Q: What does LDA give for InAl₃O₆ (space group No. 146) (remark: doubtful: it includes the strain energy of another functional's geometry)?
A: The ΔEf is -3.05 eV atom⁻¹.

Task: estimate the PBE0 result for MgZnO₂ (space group No. 156).
Answer: computed width of the largest electronic gap close to EF 3.971 eV and computed electronic gap between occupied and empty levels 3.971 eV
Experimentally, Mg0.5Zn0.5O (alloy) has a band gap of 4.5 eV (film).

Q: What does PW91 give for Nb₂CN (space group No. 156)?
A: The density of states N(E) averaged over approximately EF ± 0.4 eV is 0.634 states/eV per atom.

Task: estimate the r2SCAN result for TiW₂ (space group No. 12).
Answer: density of states N(E) averaged over approximately EF ± 0.2 eV 0.873 states/eV per atom

Q: What does PET-OMat-S (machine-learned potential) give for Cd substituting for Al (next to 5 Al and 7 Cu) in Cu3Al4 (space group C2/m) (1 in 20)?
A: The substitutional energy is 0.61 eV.

Q: What does HSE03 give for a sheet of SnSSe (remark: doubtful)?
A: The ionization potential is 6.83 eV.

Task: estimate the HSE06@PBE result for an isolated sheet of YCl₃ (space group No. 12) (2L).
Answer: computed band gap 6.41 eV

Q: What does rev-vdW-DF2 give for an isolated sheet of SnGeSSe (space group No. 6) (2L)?
A: The energy of cleavage is 0.50 J/m².

Task: estimate the PBE result for the (110) surface plane of Fe₂CoPd (space group No. 123) (5.7 Å slab).
Answer: work function φ 4.74 eV

Task: estimate the RPBE+D3 result for an isolated sheet of BiSbSeTe₂ (space group No. 160) (thickness 1 layer).
Answer: electron affinity (EA) 4.21 eV

Task: estimate the HSE06 result for the (100) surface plane of HfTiO₄ (space group No. 4) (14.8 Å slab).
Answer: computed band gap 3.82 eV
When HfTiO4 (orthorhombic, Pbcn) is measured, the optical gap is 3.42 eV (nanostructure, nanocrystalline sputtered film, allowed indirect transition, optical transmission).

Task: estimate the r2SCAN result for As substituting for S in ZnGaPS (space group R3m) (1 in 7).
Answer: substitutional energy 2.46 eV